Simulation summary

Task: estimate the r²SCAN+rVV10 result for antipolar HfO2 (Pbca) with Y at 12.5% of cation sites and 3.12% of O sites left vacant for charge compensation, dopants filling neighbouring cation planes sequentially, planes normal to c of the polar phase (supercell of Hf28Y4O62, σij = 0 for all components).
Answer: shortest edge of the pseudocubic cell 5.042 Å, middle edge of the pseudocubic cell 5.100 Å and longest edge of the pseudocubic cell 5.220 Å